First-principles data

Within GGA-PBEsol, Pd2Nb in Immm is found to have an electronic density of states near the Fermi level (within about 0.2 eV) of 0.610 states/eV per atom, an average Fermi velocity of 5.613 10⁵ m/s, a G_VRH of 88.43 GPa, a Young's modulus E in the Hill approximation of 234.3 GPa, a ν_VRH of 0.325 and an isotropic aggregate V_P of 5.538 km/s.
Within DFT-LDA, AlAg2Y in Fm-3m is found to have an electronic density of states near the Fermi level (within about 0.2 eV) of 0.360 states/eV per atom and an average Fermi velocity of 6.721 10⁵ m/s.
TaAs (tantalum arsenide) in P-62m was studied in r²SCAN, where its electronic density of states near the Fermi level (within about 0.2 eV) equals 0.337 states/eV per atom, its ħω_p (directional average) equals 2.440 eV, its Drude ħω_p (ab-plane component) equals 2.524 eV, its free-carrier plasma energy in the c direction equals 2.262 eV, its directionally averaged resistivity–mean free path product equals 28.84 10⁻¹⁶ Ω m² and its basal-plane ρλ equals 26.21 10⁻¹⁶ Ω m².
NbHfN2 in P-6m2 was studied in r²SCAN, where its electronic density of states near the Fermi level (within about 0.2 eV) equals 0.332 states/eV per atom, its average Fermi velocity equals 4.656 10⁵ m/s, its G_VRH equals 174.5 GPa, its Young's modulus E in the Hill approximation equals 438.5 GPa, its elastic tensor component C11 equals 561.0 GPa and its elastic tensor component C12 equals 186.4 GPa.
PdAg in P4/mmm (on the lattice of PdZn) was studied in rVV10 (remark: doubtful), where its electronic density of states near the Fermi level (within about 0.2 eV) equals 0.535 states/eV per atom.
Within GGA-PBE, alpha-diplatinum silicide (under 3 GPa pressure) is found to have an electronic density of states near the Fermi level (within about 0.2 eV) of 0.247 states/eV per atom and an average Fermi velocity of 10.50 10⁵ m/s.
Al3N2As in P3m1 (lattice fixed to that of Al3N2P) was studied in r²SCAN+D3(BJ), where its electronic density of states near the Fermi level (within about 0.2 eV) equals 0.172 states/eV per atom, its ħω_p (directional average) equals 3.979 eV, its Drude ħω_p (ab-plane component) equals 4.342 eV, its free-carrier plasma energy in the c direction equals 3.127 eV, its directionally averaged resistivity–mean free path product equals 22.24 10⁻¹⁶ Ω m² and its basal-plane ρλ equals 19.11 10⁻¹⁶ Ω m².
Within GGA-PBEsol, SnInAu in P4/nmm is found to have an electronic density of states near the Fermi level (within about 0.2 eV) of 0.389 states/eV per atom.